First-principles data

formula; space group; case; lab value; functional; result
Mg2CdZnSe4; P-42m; -; -; PBEsol+U; "min. optical phonon freq. at Γ (imag. as negative) 51.24 cm⁻¹; mean clamped-ion dielectric constant 5.938; directionally averaged long-wavelength refractive index 2.437; birefringence (n_e − n_o) -0.031"
ordered Cd0.25Hg0.75Se; I-42m; -; -; PET-OMat-S (machine-learned potential); formation enthalpy -0.30 eV atom⁻¹
MnO; P6_3mc; constrained to the CdO lattice; unstrained MnO (Fm-3m): ordered moment = 5 μB (for Mn, neutron diffraction); r²SCAN+SOC; "max. atomic spin moment m_s 4.552 μ_B; maximum absolute local orbital moment 0.001 μ_B"
Pd2Ga3; P-3m1; -; -; HSE06 hybrid DFT; cell volume per atom 16.3 Å^3/atom
Rh2PtAl3; P4/mmm; constrained to the Rh2CuAl3 lattice; -; optB88-vdW; average DOS within approximately ±0.2 eV of the Fermi level 0.452 states/eV per atom
CuAl4; R-3m; -; -; HSE06 hybrid DFT; average DOS within approximately ±0.2 eV of the Fermi level 0.296 states/eV per atom
CuHg2BS4; I-4; +1.5% uniaxial strain along [100]; -; r2SCAN meta-GGA; min. optical phonon freq. at Γ (imag. as negative) 34.10 cm⁻¹
Ag2HgBr2I2; P1; under biaxial strain of -0.75% in the (010) plane; -; DFT (PBEsol); min. optical phonon freq. at Γ (imag. as negative) 24.72 cm⁻¹
Zr2O; Pnnm; -; -; HSE06 hybrid DFT; cell volume per atom 15.7 Å^3/atom
Sc2CuSi2; P4/mbm; -; -; HSE06 hybrid DFT; average DOS within approximately ±0.2 eV of the Fermi level 0.391 states/eV per atom
Zn2Ga3AlO8; R-3m; under biaxial strain of -3% in the (0001) plane; -; SevenNet-l3i5 (machine-learned potential); cell volume per atom 10.1 Å^3/atom
Ir4Ga3Ge; P4/mmm; -; -; DFT (PBEsol); cell volume per atom 13.9 Å^3/atom